DFT results

DFT-HSE06 predicts that Li2AgTlCl6 (R3, rhombohedral) has a calculated maximum gap around the Fermi energy of 2.880 eV and a calculated occupied-unoccupied gap of 2.583 eV.
DFT-r2SCAN predicts that the (001) surface of CaCoGa4 (Pmma) (6.8 Å film) has a D(E) averaged from about 0.2 eV below to about 0.2 eV above EF of 0.824 states/eV per atom.
DFT (LDA) predicts that a (100)-oriented surface of BaZnTiSe4 (P4/nbm, tetragonal) (t_film = 12.2 Å) has a calculated minimum direct band gap of 1.626 eV.
rMS-RPBEl gives a neutral Nb-on-Mo antisite (site 4 of 4) in NbMo15 (Pm-3m) (32-atom cell, Nb-rich) (remark: doubtful: it includes the strain energy of another functional's geometry) a defect formation energy of -0.37 eV.
DFT-PBEsol gives a (010)-oriented surface of LaYNiCu (Amm2, orthorhombic) (t_film = 5.6 Å) a work function φ of 3.39 eV.
vdW-DF-cx gives a substitutional Se impurity at the Zn site (Se_Zn) in wolframite-type zinc molybdate (substitution level 1/4) (remark: doubtful: differences from other cells or methods may come from unequal k-meshes, smearings or other settings) a max. atomic spin moment ms of 0.018 Bohr magnetons.
PET-MAD-S 1.6 (machine-learned potential) gives PoSe (P4/mmm, tetragonal) a Hill shear modulus of 10.02 GPa, an E_Hill of 28.35 GPa and a Voigt-Reuss-Hill Poisson ratio ν_VRH of 0.415.
DFT-PBEsol gives a (110)-oriented surface of K2NiO2 (I4/mmm, tetragonal) (t_film = 8.3 Å) a max. atomic spin moment ms of 1.221 Bohr magnetons.
mBEEF predicts that a substitutional Cd impurity at the In site (Cd_In) (site 2 of 3) in In3Ga3B2As8 (Pm, monoclinic) (substitution level 1/6) has a calculated occupied-unoccupied gap of 0.000 eV.
DFT-PBEsol predicts that a substitutional N impurity at the Se site (N_Se) (site 1 of 6) in MgCd2Se3 (P1, triclinic) (substitution level 1/12) has a calculated maximum gap around the Fermi energy of 0.965 eV and a calculated occupied-unoccupied gap of 0.000 eV.
PBE0 predicts that neutral interstitial Mo (Mo_i) in WMo2VTe8 (P-6m2, hexagonal) (36-atom supercell) (remark: doubtful: the k-mesh, or the interpolation on it, may be too coarse) has a net spin magnetisation per cell of 0.500 Bohr magnetons and a max. atomic spin moment ms of 0.091 Bohr magnetons.
r2SCAN+SOC gives LaGa3 (P63/mmc) a D(E) averaged from about 0.4 eV below to about 0.4 eV above EF of 0.286 states/eV per atom.
DFT-r2SCAN predicts that BaSrAg2Zn2 (P-3m1, trigonal) has a mean atomic volume of 27.5 Å3/atom.
DFT-r2SCAN gives a neutral Hg-on-Te antisite defect (Hg_Te) (site 4 of 5) in Hg7Se2Te5 (Cm, monoclinic) (pure-element reservoirs, 42-atom supercell) (remark: doubtful) a defect formation energy of 1.71 eV.
rev-vdW-DF2 gives In2Ga2S3Se (Cm, monoclinic) a lowest optical-branch frequency at the BZ center (negative for an imaginary mode) of 49.57 cm⁻¹.
DFT-PBEsol predicts that a (001)-oriented surface of IrNiO4 (P2/c, monoclinic) (t_film = 5.0 Å) (remark: doubtful) has a work function φ of 5.86 eV.
MACE-MPA-0 (machine-learned potential) gives Hf8NiGe3 (P422, tetragonal) a Hill shear modulus of 67.10 GPa, an E_Hill of 173.4 GPa, a frequency of the highest optical mode at Γ in the computed cell of 194.7 cm⁻¹, an enthalpy of mixing ΔH_mix from the I4/mcm end members Hf2Ge and Hf2Ni of 10.89 meV per atom, a Voigt-Reuss-Hill Poisson ratio ν_VRH of 0.293 and a longitudinal sound velocity vl (polycrystalline) of 4.310 km s⁻¹.
DFT-PBEsol gives a (11-20)-oriented surface of scandium monoselenide (P63/mmc, hexagonal) (t_film = 3.7 Å) a work function φ of 3.81 eV.
DFT-HSE06 gives a substitutional Ge impurity at the B site (Ge_B) in SrB2PtO6 (R-3, rhombohedral) (substitution level 1/8) (remark: doubtful: it includes the strain energy of another functional's geometry) a ΔE_sub of 3.95 eV.
MS-PBEl predicts that a substitutional Cd impurity at the Mg site (Cd_Mg) (next to 4 Mg and 4 Zr) in Mg2ZrRh (F-43m, cubic) (substitution level 1/16) (remark: doubtful: it includes the strain energy of another functional's geometry) has a ΔE_sub of -0.36 eV.
AM05 predicts that a substitutional Pt impurity at the Co site (Pt_Co) (next to 8 Si) in VCo3Si5 (I-4m2, tetragonal) (substitution level 1/12) (remark: doubtful: it includes the strain energy of another functional's geometry) has a ΔE_sub of -0.08 eV.
DFT-HSE06 predicts that a neutral Cu-on-Zr antisite defect (Cu_Zr) in Zr3Co2Cu3 (P31m, trigonal) (pure-element reservoirs, 24-atom supercell) (remark: doubtful: it includes the strain energy of another functional's geometry) has a defect formation energy of 1.71 eV.
DFT-HSE06 predicts that Pb substituting for Cu (6-fold site) in CaCu4P2 (R-3m) (1 in 16) has a ΔE_sub of 2.83 eV.
HISS predicts that BaCaSr2Cd4 (Pm) has a calculated energy gap of 0.00 eV.
MS-PBEl predicts that Cr5Ir (P4/mmm) (remark: doubtful) has a D(E) averaged from about 0.4 eV below to about 0.4 eV above EF of 0.654 states/eV per atom, a degree of spin polarisation around EF of 67.24 % and a max. atomic spin moment ms of 2.418 Bohr magnetons.
DFT-r2SCAN predicts that the (100) surface of Ga2AlNP2 (I-4m2) (5.5 Å film) has a calculated energy gap of 0.65 eV.
DFT (LDA) gives MoReS3Te (Pm, monoclinic) a D(E) averaged from about 0.2 eV below to about 0.2 eV above EF of 0.599 states/eV per atom.
DFT-PBEsol gives a (10-10)-oriented surface of sodium azide (R-3m, rhombohedral) (t_film = 7.4 Å) an ionisation energy of 4.01 eV.
DFT-PBEsol predicts that a neutral vacancy on the Bi sublattice (V_Bi) (5-fold site) in CuHf2Bi3 (P-4m2, tetragonal) (24-atom supercell) has a D(E) averaged from about 0.4 eV below to about 0.4 eV above EF of 0.582 states/eV per atom.
DFT-r2SCAN predicts that a substitutional Ca impurity at the Ba site (Ca_Ba) (site 2 of 2) in hexagonal BaFeO3 (substitution level 1/6) has a length of lattice vector a of 5.587 Å, a lattice constant c of 13.61 Å, an average of the 12 shortest interatomic distances from the doping site of 2.790 Å and a relative change in mean atomic volume of -1.728 %.
DFT-r2SCAN predicts that W3Ir (Pm-3n) has a Voigt-Reuss-Hill Poisson ratio ν_VRH of 0.309, a longitudinal sound velocity vl (polycrystalline) of 5.190 km s⁻¹, a transverse acoustic velocity vT in polycrystalline form of 2.728 km s⁻¹ and a Debye temperature ΘD from the average sound velocity of 363.5 K.
DFT-HSE06 predicts that the (010) surface of MgZn3SeTe3 (Cm) (8.5 Å film) has a calculated energy gap of 2.88 eV.